First-principles data

When MgAg2ZrSe4 (I-4) (+1.2% biaxial strain in the (001) plane) is calculated with M06-SX, the computed band gap is 2.95 eV. When Cu2Sn2Te3 (P2_1/c, monoclinic) is calculated with rev-vdW-DF2, the computed band gap is 0.00 eV. When VPtAl (P6_3/mmc, hexagonal) (cell parameters taken from MnPtAl) is calculated with LAK, the computed band gap is 0.00 eV. When SrSc2TiO6 (P4/mmm, tetragonal) is calculated with HSEsol, the computed band gap is 0.89 eV. When InAl5As5Sb (Cm, monoclinic) (uniaxial strain ∥ [010]: -0.8%) is calculated with HSE06, the computed band gap is 1.60 eV. We ran LAK on InGa2AuP4 (P-42m, tetragonal) and found that its computed band gap is 0.00 eV. When Ca3HfTiO7 (I4mm) (at 16 GPa) is calculated with evGW0@r²SCAN, the computed band gap is 4.41 eV. When HfWSe2Te2 (P3m1, trigonal) (at 1.5 GPa) is calculated with rev-vdW-DF2, the computed band gap is 0.00 eV. We ran PBEsol+DMFT on TaNbN2 (P-3m1, trigonal) and found that its computed band gap is 0.00 eV. We ran HSE06 on Sr2Mn2OSe2F2 (I4/mmm, tetragonal) (opposite spins on successive (101) layers) and found that its computed band gap is 2.50 eV. When ZnPbF6 (P-3, trigonal) is calculated with HSE06, the computed band gap is 2.72 eV. We ran HSEsol on IrB (Cmcm) (+3% biaxial strain in the (010) plane) and found that its computed band gap is 0.00 eV. We ran mBEEF on B2 RhAl (Pm-3m) (+1.5% biaxial strain in the (001) plane) and found that its computed band gap is 0.00 eV. When BaMoSe3 (P63/mmc) (at 3 GPa) is calculated with r²SCAN, the computed band gap is 0.00 eV. When Ca2TeF2 (P-3m1, trigonal) (-0.5% (11-20) biaxial strain) is calculated with r²SCAN+SOC, the computed band gap is 1.66 eV. When Mn5B6 (Cmmm, orthorhombic) (non-spin-polarized) is calculated with r²SCAN, the computed band gap is 0.00 eV.